the gas-phase dissociative ionization e⁻ + GaCl3(AsH3) → GaCl2(AsH3) + Cl⁺ + 2 e⁻; B2GP-PLYP-D3(BJ)//ωB97X-D3(BJ) (remark: not checked against measurements); thermochemical onset at 0 K 17.21 eV
gas-phase dissociative electron attachment e⁻ + Ir(MeCp)(C2H4) → Ir(C2H4)⁻ + MeCp; B2GP-PLYP-D3(BJ)//ωB97X-D3(BJ) (remark: not checked against measurements; a ground state's spin is unsure); thermochemical onset at 0 K 3.69 eV
reaction SnCl$_{2}$Br$_{2}$(g) + e⁻ → SnClBr$_{2}$⁺(g) + Cl(g) + 2e⁻; r2SCAN-D4//ωB97X-D3(BJ) (remark: not checked against measurements); thermochemical onset at 0 K 11.88 eV
the gas-phase dissociative ionization e⁻ + GaMe2(SH) → GaMe(SH) + CH3⁺ + 2 e⁻; CCSD(T)//ωB97X-D3(BJ) (remark: not checked against measurements); thermochemical onset at 0 K 13.03 eV
gas-phase dissociative electron attachment e⁻ + Nb(NtBu)F2 → NbF2 + NtBu⁻; PBE0-D3(BJ)//ωB97X-D3(BJ) (remark: not checked against measurements); thermochemical onset at 0 K 4.83 eV
the gas-phase dissociative electron attachment e⁻ + TaO(NH2) → Ta(NH2) + O⁻; PBE0-D3(BJ)//ωB97X-D3(BJ) (remark: not checked against measurements); thermochemical onset at 0 K 6.54 eV
gas-phase ion-pair formation e⁻ + APTES → CH3CH2OSi(CH2CH2CH2)(OCH2CH3)2⁺ (rearranged) + NH2⁻ + e⁻, parent molecule: (3-aminopropyl)triethoxysilane; r2SCAN-D4//ωB97X-D3(BJ) (remark: not checked against measurements); thermochemical onset at 0 K 8.47 eV
gas-phase dissociative electron attachment e⁻ + tBuCl → CH3CClCH3⁻ + CH3, parent molecule: tert-butyl chloride; PBE0-D3(BJ)//ωB97X-D3(BJ) (remark: not checked against measurements); thermochemical onset at 0 K 3.16 eV
reaction Si(SiH$_{3}$)Cl$_{3}$(g) + e⁻ → SiCl$_{3}$(g) + SiH$_{3}$⁻(g); CCSD(T)//ωB97X-D3(BJ) (remark: not checked against measurements); thermochemical onset at 0 K 1.95 eV
the gas-phase dissociative ionization e⁻ + Pd(OH)2 → Pd(OH)⁺ + OH + 2 e⁻; CCSD(T)//ωB97X-D3(BJ) (remark: not checked against measurements); thermochemical onset at 0 K 11.51 eV
reaction SiH$_{2}$(PH$_{3}$)(g) + e⁻ → SiH(PH$_{3}$)⁺(g) + H(g) + 2e⁻; B2GP-PLYP-D3(BJ)//ωB97X-D3(BJ) (remark: not checked against measurements); thermochemical onset at 0 K 9.95 eV
the gas-phase dissociative electron attachment e⁻ + InClBr2 → InBr2 + Cl⁻; CCSD(T)//ωB97X-D3(BJ) (remark: not checked against measurements); thermochemical onset at 0 K 0.12 eV
e + SeO(OH) → OH + SeO+ + 2e (dissociative ionization, gas phase); B2GP-PLYP-D3(BJ)//ωB97X-D3(BJ) (remark: not checked against measurements); thermochemical onset at 0 K 12.37 eV
gas-phase dissociative ionization e⁻ + AlH3(NHMe2) → AlH2(NHMe2) + H⁺ + 2 e⁻; ωB97M-V//ωB97X-D3(BJ) (remark: not checked against measurements); thermochemical onset at 0 K 17.30 eV
Br⁻ + SiHClI⁺ ion-pair channel of gas-phase SiHClBrI under electron impact; PBE0-D3(BJ)//ωB97X-D3(BJ) (remark: not checked against measurements); thermochemical onset at 0 K 8.17 eV
gas-phase dissociative ionization e⁻ + GaMe2(CF3) → GaMe2 + CF3⁺ + 2 e⁻; ωB97M-V//ωB97X-D3(BJ) (remark: not checked against measurements); thermochemical onset at 0 K 12.26 eV